With r²SCAN + SOC, we obtain for free holes in Li2ZnCl4 (lithium tetrachlorozincate) (Fd-3m) a thermoelectric power (TEP) at 300 K with doping of 1e+18 per cubic centimetre of 720 μV K⁻¹, a thermoelectric power (TEP) at 300 K with doping of 1e+19 per cubic centimetre of 521 μV K⁻¹, a thermoelectric power (TEP) at 300 K with doping of 1e+20 per cubic centimetre of 326 μV K⁻¹ and a thermoelectric power (TEP) at 300 K with doping of 1e+21 per cubic centimetre of 144 μV K⁻¹.

Calculations on free holes in CuGeLa3S7 (P63) with r²SCAN + SOC yield a thermoelectric power (TEP) at 300 K with doping of 1e+18 per cubic centimetre of 626 μV K⁻¹, a thermoelectric power (TEP) at 300 K with doping of 1e+19 per cubic centimetre of 428 μV K⁻¹, a thermoelectric power (TEP) at 300 K with doping of 1e+20 per cubic centimetre of 236 μV K⁻¹ and a thermoelectric power (TEP) at 300 K with doping of 1e+21 per cubic centimetre of 70 μV K⁻¹.

With HSE06 + SOC, we obtain for holes in Na2ZnSi2O6 (Fdd2) (remark: The holes are so heavy that they may hop rather than move in bands, which the calculation assumes) a thermoelectric power (TEP) at 900 K with doping of 1e+18 per cubic centimetre of 893 μV K⁻¹, a thermoelectric power (TEP) at 900 K with doping of 1e+19 per cubic centimetre of 695 μV K⁻¹, a thermoelectric power (TEP) at 900 K with doping of 1e+20 per cubic centimetre of 496 μV K⁻¹ and a thermoelectric power (TEP) at 900 K with doping of 1e+21 per cubic centimetre of 297 μV K⁻¹.

Calculations on CuKNa2O2 (I4mm) with r2SCAN meta-GGA yield a formation energy relative to the convex hull of 7 meV/atom, a cohesion energy of 3.33 eV atom⁻¹ and a mass per unit volume of 2.98 g/cm^3.

With r2SCAN meta-GGA, we obtain for Hf3O8Zr (I-42m) a Fröhlich polaron binding energy Ep (hole) of 240 meV and a Fröhlich binding energy for electrons of 182 meV.

Calculations on mobile electrons in BaH3NaPd (P63/mmc) with HSE06 + SOC yield a maximum power factor per unit relaxation time (PF/τ) at 300 K of 30 ×10¹⁰ W/(m K² s), a maximum power factor per unit relaxation time (PF/τ) at 600 K of 78 ×10¹⁰ W/(m K² s) and a maximum power factor per unit relaxation time (PF/τ) at 900 K of 110 ×10¹⁰ W/(m K² s).

Calculations on Cr4Se3S3 (R3) (at 600 K) with r2SCAN meta-GGA yield a cubic force at classical thermal amplitudes (% of harmonic) of 23, a four-phonon percentage of the total scattering rate of heat-carrying phonons of 6 and a percentage contribution of tunneling to thermal conductivity of 4.

Calculations on B6BrK3O10 (R3m) with r2SCAN meta-GGA yield a wavenumber of the most intense Raman band of 309 cm-1, an area percentage of the strongest Raman peak of 18, an absolute Raman efficiency of the dominant peak of 7.6 ×10⁻⁹ per cm per sr, a total Raman efficiency S_tot of 43 ×10⁻⁹ per cm per sr and a mean ε∞ of 2.49.